Calculated properties

Hf₂Al₃(100) surface (Fdd2, No. 43), thickness t = 4.7 Å
functional: r2SCAN
density of electronic states g(E) within roughly 0.2 eV on either side of the Fermi level: 0.749 states/eV per atom

Ir₄Cd (R3̄m, No. 166)
functional: LDA
density of electronic states g(E) within roughly 0.2 eV on either side of the Fermi level: 0.916 states/eV per atom

Sr₂N (R3̄m, No. 166)
functional: LDA
density of electronic states g(E) within roughly 0.2 eV on either side of the Fermi level: 0.281 states/eV per atom
average electron speed at the Fermi level: 5.277 10⁵ m/s

Ni₂Cu₃(100) surface (C2/m, No. 12), thickness t = 3.6 Å
functional: r2SCAN+rVV10
density of electronic states g(E) within roughly 0.2 eV on either side of the Fermi level: 1.034 states/eV per atom

LaNiSnH2 (P63/mmc), (11-20) surface, 4.4 Å film
functional: PBE
density of electronic states g(E) within roughly 0.2 eV on either side of the Fermi level: 0.745 states/eV per atom

NbV₂Si₆(001) surface (C222, No. 21), thickness t = 12.9 Å
functional: PBE
density of electronic states g(E) within roughly 0.2 eV on either side of the Fermi level: 0.660 states/eV per atom

TaWMo (P3m1), (11-20) surface, 6.8 Å film
functional: PBE
density of electronic states g(E) within roughly 0.2 eV on either side of the Fermi level: 0.988 states/eV per atom

NbSiAs(100) surface (P4/nmm, No. 129), thickness t = 7.0 Å
functional: PBEsol
density of electronic states g(E) within roughly 0.2 eV on either side of the Fermi level: 0.602 states/eV per atom

CdMnTe2 (P-3m1), (10-10) surface, 7.3 Å film
functional: PBEsol
remark: not the ground state
density of electronic states g(E) within roughly 0.2 eV on either side of the Fermi level: 0.340 states/eV per atom
degree of spin polarisation around E_F: -14.56 %
max. atomic spin moment m_s: 4.311 μ_B

AuCuBi(100) surface (P4/nmm, No. 129), thickness t = 10.5 Å
functional: PBE
density of electronic states g(E) within roughly 0.2 eV on either side of the Fermi level: 0.366 states/eV per atom

LiMg₂(0001) surface (P6₃/mmc, No. 194), thickness t = 7.6 Å
functional: PBE+D3(BJ)
remark: doubtful
density of electronic states g(E) within roughly 0.2 eV on either side of the Fermi level: 0.508 states/eV per atom

TiZrCN(110) surface (P4/mmm, No. 123), thickness t = 9.0 Å
functional: r2SCAN
density of electronic states g(E) within roughly 0.2 eV on either side of the Fermi level: 0.260 states/eV per atom

Cd₂SSe(100) surface (P4/nmm, No. 129), thickness t = 6.0 Å
functional: PBEsol
density of electronic states g(E) within roughly 0.2 eV on either side of the Fermi level: 0.298 states/eV per atom

CoAl₆(100) surface (I4/mmm, No. 139), thickness t = 5.6 Å
functional: PBEsol
density of electronic states g(E) within roughly 0.2 eV on either side of the Fermi level: 0.498 states/eV per atom

VMoNi4 (C2/m), (100) surface, 6.3 Å film
functional: PBEsol
density of electronic states g(E) within roughly 0.2 eV on either side of the Fermi level: 0.927 states/eV per atom

RhCu(112̄0) surface (P6̄m2, No. 187), thickness t = 4.0 Å
functional: PBEsol
density of electronic states g(E) within roughly 0.2 eV on either side of the Fermi level: 1.373 states/eV per atom

GaAlPSb (R3m, No. 160)
functional: PBEsol
density of electronic states g(E) within roughly 0.2 eV on either side of the Fermi level: 0.077 states/eV per atom

BaHfCCl (R3m)
functional: PBEsol
density of electronic states g(E) within roughly 0.2 eV on either side of the Fermi level: 0.367 states/eV per atom
average electron speed at the Fermi level: 4.947 10⁵ m/s

PdNiSi₂(010) surface (P2₁/m, No. 11), thickness t = 8.4 Å
functional: LDA
remark: doubtful
density of electronic states g(E) within roughly 0.2 eV on either side of the Fermi level: 0.399 states/eV per atom

Au₂In₃Sn(112̄0) surface (R3m, No. 160), thickness t = 4.6 Å
functional: PBEsol
density of electronic states g(E) within roughly 0.2 eV on either side of the Fermi level: 0.489 states/eV per atom

TiPt₃, (111)-oriented film, ~9 Å thick, outermost Pt replaced by In
functional: PBEsol
remark: doubtful
density of electronic states g(E) within roughly 0.2 eV on either side of the Fermi level: 0.452 states/eV per atom

HfZr₂CN₂(110) surface (I4mm, No. 107), thickness t = 4.6 Å
functional: PBE
density of electronic states g(E) within roughly 0.2 eV on either side of the Fermi level: 0.400 states/eV per atom

TaW, (100)-oriented film, ~8 Å thick, outermost Ta replaced by Nb
functional: PBEsol
density of electronic states g(E) within roughly 0.2 eV on either side of the Fermi level: 1.035 states/eV per atom

Ti₂CoPtSi₂(010) surface (P2₁/m, No. 11), thickness t = 7.4 Å
functional: PBE
density of electronic states g(E) within roughly 0.2 eV on either side of the Fermi level: 0.926 states/eV per atom